DFT results

According to r2SCAN+rVV10 on rev-vdW-DF2 geometries, an ordered monolayer of the thiol C6HF5S (R-SH → RS* + H*, R = pentafluorophenyl, H* on a surface anion) on bare Cu2O(111) (3.23 molecules per nm², 2 per cell) (remark: this kind of calculation missed its lab check; such changes were mostly too negative; a non-stoichiometric surface may be more stable; the molecules pull a cation off the surface, and may etch it) has a change in work function on coating (the step in the vacuum level, with no band bending) of 0.05 eV. According to r2SCAN+rVV10, the band of the bend of OH bonded to Si (mixed with the Si-O stretch of OH bonded to Si; 3 modes per cell) at the reacting site after the step O-H* + HfBr4 → O-HfBr3* + HBr on SiO2(101) (α-cristobalite, 4.9 single silanols/nm²) (in-plane cell area of 1.6 nm²) (remark: the product may have lower forms; less sure, as it couples to atoms that were held) has a share of the named motion in the band of 70 %. According to PBEsol on r2SCAN+rVV10 geometries, a vacuum-separated ZrO2 (-111) slab containing 5 cation layers and constructed from the monoclinic structure (space group P21/c) (surface loading of 3 H2O for every 44 Å² of each face) (remark: the same calculation in r2SCAN+rVV10 missed its lab check) has a surface energy (mean of both faces, relative to the crystal and free H2O at 0 K) of -0.2 J/m2 and an energy change from the bare film (per H2O taken up, negative if favorable) of -1.175 eV. At the HISS level, a vacancy on the N sublattice in β-Si3N4 (on N bonded to 3 Si at 1.74 Å on average, magnetization 0 μB per cell at charge -1 and 1 μB per cell at charge -2, not the lowest-energy form at charge -2) (remark: from an extrapolated curve; such barriers missed their lab check, and real ones can be far lower) shows a classical capture barrier from the configuration-coordinate curves (electron capture at charge -1) of 0.00 eV. According to DD-PBE0 on HSE06 geometries, a Cr substitutional on Ga in wurtzite GaN (space group No. 186) (charge 0, spin 3/2, about C1 symmetry, nucleus: Ga with 4 N at 1.95 Å, 3.2 Å from the atom with the most spin) (remark: the isotropic part lacks core polarization) has an isotropic ⁶⁹Ga hyperfine coupling a of 27.6 MHz and an axial ⁶⁹Ga hyperfine coupling b (A∥ = a + 2b) of 1.29 MHz. At the r²SCAN level, a Ga atom (bonded to 4 O; 3.60 Å from the defect) at an O vacancy holding two H (charge +2; as one H on metal and a hydroxyl; the missing O was bonded to 3 In and 1 Ga; nearest metals In at 2.1 Å, Ga at 2.1 Å, In at 2.4 Å, In at 2.6 Å and In at 3.3 Å) in a-InGaO (In:Ga = 2:1) (remark: such values missed their lab check; a learned potential made the glass) shows a quadrupole coupling C_Q of ⁷¹Ga of 19.6 MHz and a field-gradient asymmetry η of 0.23. According to r²SCAN, an O atom (bonded to 1 Ga and 2 Zn; to 1 In, 1 Ga and 2 Zn without the defect; 3.02 Å from the defect) at an O vacancy (charge 0; the missing O was bonded to 1 Ga and 2 Zn; nearest metals Ga at 1.5 Å, Zn at 1.5 Å, Zn at 2.2 Å, Ga at 3.2 Å and Ga at 3.6 Å) in am-InGaZnO4 (remark: such values missed their lab check; a learned potential made the glass; the sign means little, as η is near 1) has a quadrupole coupling C_Q of ¹⁷O of 3.49 MHz and a field-gradient asymmetry η of 0.93. At the rev-vdW-DF2 level, SiCl3N(CH3)2 adsorbed on Si-terminated NbSi2(10-12) shows a C-N bond length within the adsorbate of 1.48 Å, a N-Si bond length within the adsorbate of 1.74 Å and a longest Si-Cl bond length within the adsorbate of 2.06 Å. According to HSE06, a Ge atom (bonded to 2 Si at 2.38 to 2.39 Å and 2 Ge at 2.41 to 2.42 Å; 7.3 Å into the Si0.75Ge0.25 from the Si0.75Ge0.25/SiO2 interface at the channel's upper face) in a stack of HfO2/SiO2/Si0.75Ge0.25(001) (channel strained to Si) (remark: one small model of the interface; the alloy is an ordered stand-in) has an intrinsic-atomic-orbital (IAO) charge of Ge (ground state) of -0.05 e. According to rev-vdW-DF2 on r2SCAN+rVV10 geometries, one NH3 molecule in H-free amorphous silicon oxycarbide with 9 at.% C (Si42C10O64 model) (closest guest–host pair H···O at 2.17 Å, in one cell's bottleneck, bounded by a ring of 9 Si plus 9 O and centred 2.39 Å from the nearest atom of the glass without the guest) (remark: not checked against measurements; the glass is a bond-switching model; for the intact gas, which may also react with the glass) has a barrier to permeation (highest point of the easiest path through the glass, relative to the free gas) of 0.00 eV and a barrier to diffusion (highest point of the easiest path through the glass, relative to the lowest site) of 1.07 eV. According to r2SCAN+rVV10, a substrate-free Hf0.5Zr0.5O2 film 8 cation layers thick, cut parallel to the (100) plane of the tetragonal P42/nmc crystal (indexed with a = 3.6 Å, b = 3.6 Å, c = 5.2 Å, Hf and Zr on alternating planes, each surface with 3 × (2 F in place of one O) per 37 Å²) (remark: not checked against measurements; it may have no barrier to the lower form; only metastable; the k-mesh can miss a band edge) has an electron affinity (from the bulk band edge, face with the higher vacuum level) of 5.14 eV and an electron affinity (from the bulk band edge, face with the lower vacuum level) of 4.48 eV. At the r2SCAN with semicore states level, an O atom (bonded to 3 In and 1 Ga at 1.98 to 2.17 Å) in amorphous multicomponent oxide with In, Ga and Zn cations in a mole ratio of 3:1:2 (quenched, defect-free, sample ID 4) (remark: such values missed their lab check; a learned potential made the glass) shows a quadrupole coupling C_Q of ¹⁷O of 1.89 MHz. At the ωB97M-V//ωB97X-D3(BJ) level, the gas-phase dissociation RuMeCl⁺ → RuMe⁺ + Cl (remark: not checked against measurements; a ground state's spin is unsure) shows a dissociation energy at 0 K of 2.98 eV. At the r2SCAN ΔSCF on r2SCAN+rVV10 geometries level, a surface Ti atom (bonded to 5 N, and to O of the adsorbate; 0.1 Å above the adsorbate-free surface's top heavy atom; one of 2 alike) beside the adsorbed product of the step MoO2Cl* → MoO2* + Cl* (earlier: MoO2Cl2 dissociates at its bond to Cl) on clean TiN(100) (adsorption density 0.86 nm⁻²) (remark: its lab check passed, but had no case like this; the product may have lower forms) shows a core-level Ti 2p3/2 binding-energy shift (relative to the substrate's own line) of 0.47 eV, an initial-state part of the Ti 2p3/2 shift (relative to the substrate's own line) of 0.53 eV and a final-state (screening) part of the Ti 2p3/2 shift (relative to the substrate's own line) of -0.06 eV. At the RPBE level, Ag on Ni's site in Ni (space group Fm-3m) shows a local moment on the solute of 0.0 μB and a change in the total moment from the defect of -1.1 μB. At the RPBE ΔSCF on r2SCAN+rVV10 geometries level, a Mo atom (in ClMoO2; bonded to 2 O and Cl, and to O of the surface) of reacted MoO2Cl2 (split into ClMoO2 (on O and Ru) and Cl (on Ru)) on Ru(0001)-(2×2) with 0.25 ML of O in hcp sites (adsorption density 0.99 nm⁻²) (remark: not checked against measurements; other products may be lower; less sure for a transition metal in a compound) shows a core-level Mo 3d5/2 binding-energy shift (relative to Mo bonded to 2 O and 2 Cl in gaseous MoO2Cl2, after adding the adsorbate-free surface's work function) of -4.40 eV. According to rev-vdW-DF2, scission of CH3CCHCCH2* into CH2CCHCCH2* and H* on the (011) face of PtSi terminated by Si (axes b < a < c) (remark: not checked against measurements) has a reaction energy (each species adsorbed separately) of 0.54 eV. According to r2SCAN+rVV10, trichloro(cyclopentadienyl)hafnium adsorbed on a full inhibitor layer of aniline (bound by aniline → C6H6N* + ½ H2; 5.4 per nm²), less one molecule per cell, on clean Cu(111) (A = 1.48 nm² per cell) has a shortest distance from the molecule's Hf to an inhibitor's H of 3.13 Å, a height of the precursor's Hf above the undisturbed layer's top heavy atom of 3.8 Å and a net Bader charge of the adsorbed molecule of 0.00 e. At the HSE06-D3(BJ)//r2SCAN+rVV10 level, the reaction S-H* + MoO2Cl2 → S-MoO2Cl* + HCl (first ligand exchange) on zinc-blende ZnS(110), with one H2S for each top Zn, a third of them split into SH and H (1.22 nm² cell) (remark: r2SCAN+rVV10 missed its lab check on barriers; the reference surface relaxed to a lower form) shows an activation barrier (from the adsorbed state) of 0.82 eV, a transition-state energy (relative to the separated reactants) of -0.18 eV, a reverse barrier (from the adsorbed products) of 0.61 eV and an overall barrier (largest rise from any state to a later one, desorption included) of 0.82 eV. At the r²SCAN level, the Si-site vacancy at the Sc/Si-terminated surface of the CrB-type ScSi(001) slab (bulk-terminated surface) (remark: not checked against measurements; may include the magnetism of the slab's underside; uses lower magnetic states in which it wasn't relaxed) shows a Vineyard attempt frequency (along [100]) of 52 THz and a magnitude of the saddle's imaginary frequency (along [100]) of 2.4 THz. According to r2SCAN+rVV10, the reaction Si2H5* + H* → SiH2* + SiH4(g) (elimination from an adsorbed fragment; the group's SiH3 leaves with the other site's H, and its Si atom bonds to that site) at two bonded surface atoms (Si-Si2H5 and Si-H) on otherwise hydrogen-covered (110) surface of silicon (in-plane supercell area of 1.25 nm²) has a length of the new Si-Si bond in the product of 2.33 Å. At the ωB97M-V//ωB97X-D3(BJ) level, the gas-phase electron–SbOCl collision process yielding the SbO⁺ fragment ion, a neutral Cl atom and 2 free electrons (remark: not checked against measurements) shows a thermochemical threshold energy at 0 K of 11.53 eV. According to r²SCAN, an O atom (bonded to 2 Ga and 1 Zn; 3.80 Å from the defect) at an O vacancy (charge +2; the missing O was bonded to 1 Ga and 2 Zn; nearest metals Zn at 2.5 Å, Zn at 2.5 Å, Ga at 2.9 Å, Ga at 3.1 Å and Ga at 3.4 Å) in a-GaZnO (Ga:Zn = 1:2) (remark: not checked against measurements; a learned potential made the glass; includes a lasting rearrangement of the glass; without the cell's charged background, about 0.2 eV higher per unit of positive charge; with the core hole its sign may differ) has an initial-state O 1s binding-energy shift (relative to its element's mean in the defect-free film) of 0.29 eV and an initial-state O 1s binding-energy shift (relative to the same atom without the defect) of -0.09 eV. According to RPBE, Ta substitution for Cu at the (101)[010] symmetric tilt GB in CuAl2 (θ phase) (1 solute atom per 0.92 nm²) (remark: not checked against measurements; a lower structure of the clean boundary exists) has a Rice-Wang change in the work of separation per solute atom (negative if embrittling) (solute at its most stable site on either fracture surface) of -0.12 eV.